cubic Sr-Pt-Sn compound SrPt4Sn12 (space group Im-3, #204) by DFT-r2SCAN → formation energy -0.42 eV per atom
orthorhombic BiMg2O6P (space group Cmcm, #63) by DFT-r2SCAN → electron effective mass 0.91 electron masses
monoclinic barium molybdenum oxide Ba2Mo3O10 (space group C2/m, #12) by r²SCAN+U → formation energy -2.45 eV per atom
Ra3NCl3 (space group C2/m) by r²SCAN+rVV10 → mean Bader basin volume (Ra) 35.0 Å³, mean Bader basin volume (N) 22.6 Å³, mean Bader basin volume (Cl) 37.8 Å³
rhombohedral La-Ni-Al compound La2Ni16Al (space group R3m, #160) by DFT-r2SCAN → magnetic moment 0.33 μB per atom
monoclinic thallium thorium selenide Tl2ThSe3 (space group C2/m, #12) by r²SCAN+rVV10 → distance to the next valence band 0.26 eV
GdPo (space group P-6m2) by r²SCAN+rVV10 → interband ε2 (3 eV) 8.7, interband ε2 (5 eV) 12
monoclinic K2CuFeC6N6 (space group C2/m, #12) by DFT-r2SCAN → energy above hull 158 meV/atom, cohesive energy 5.34 eV/atom, density 2.35 g/cm³